DFT results

Task: estimate the r2SCAN result for orthorhombic NdNiC2 (neodymium nickel carbide) (space group Amm2).
Answer: absorption of a small sphere in water (400 to 700 nm) 15 μm²/μm³ and absorption of a small sphere in water (700 to 1350 nm) 6.6 μm²/μm³

Q: What does r2SCAN give for monoclinic La3Al2Si4 (lanthanum aluminum silicide) (space group C2/m)?
A: The absorption of a small sphere in water (400 to 700 nm) is 20 μm²/μm³ and the absorption of a small sphere in water (700 to 1350 nm) is 4.9 μm²/μm³.

Q: What does r2SCAN give for orthorhombic ScCuSi (scandium copper silicide) (space group Pnma)?
A: The absorption of a small sphere in water (400 to 700 nm) is 15 μm²/μm³ and the absorption of a small sphere in water (700 to 1350 nm) is 4.5 μm²/μm³.

Q: What does r2SCAN give for tetragonal intermetallic Ba2SrMg (space group P4/mmm)?
A: The absorption of a small sphere in water (400 to 700 nm) is 43 μm²/μm³ and the absorption of a small sphere in water (700 to 1350 nm) is 8.6 μm²/μm³.

Task: estimate the r2SCAN result for orthorhombic LaYGe3 (lanthanum yttrium germanide) (space group Cmcm).
Answer: absorption of a small sphere in water (400 to 700 nm) 14 μm²/μm³ and absorption of a small sphere in water (700 to 1350 nm) 5.5 μm²/μm³

Q: What does r2SCAN give for hexagonal Zr3ZnC2 (zirconium zinc carbide) (space group P63/mmc)?
A: The absorption of a small sphere in water (400 to 700 nm) is 15 μm²/μm³ and the absorption of a small sphere in water (700 to 1350 nm) is 7.3 μm²/μm³.

Task: estimate the r2SCAN result for cubic intermetallic MnPd7 (space group Fm-3m).
Answer: absorption of a small sphere in water (400 to 700 nm) 19 μm²/μm³ and absorption of a small sphere in water (700 to 1350 nm) 3.4 μm²/μm³

Task: estimate the r2SCAN result for monoclinic intermetallic Ca3Mg7Pd4 (space group C2/m).
Answer: absorption of a small sphere in water (400 to 700 nm) 33 μm²/μm³ and absorption of a small sphere in water (700 to 1350 nm) 2.9 μm²/μm³

Task: estimate the r2SCAN result for antiperovskite SnFe3C.
Answer: absorption of a small sphere in water (400 to 700 nm) 12 μm²/μm³ and absorption of a small sphere in water (700 to 1350 nm) 5.8 μm²/μm³

Q: What does r2SCAN give for MgNiPt2 (space group P4/mmm)?
A: The absorption of a small sphere in water (400 to 700 nm) is 16 μm²/μm³ and the absorption of a small sphere in water (700 to 1350 nm) is 3.4 μm²/μm³.

Task: estimate the r2SCAN result for tetragonal intermetallic Fe2Al3 (space group I4/mmm).
Answer: absorption of a small sphere in water (400 to 700 nm) 12 μm²/μm³ and absorption of a small sphere in water (700 to 1350 nm) 4.5 μm²/μm³

Q: What does r2SCAN give for Ti2Pd9Sb (space group P4/mmm)?
A: The absorption of a small sphere in water (400 to 700 nm) is 9.4 μm²/μm³ and the absorption of a small sphere in water (700 to 1350 nm) is 2.8 μm²/μm³.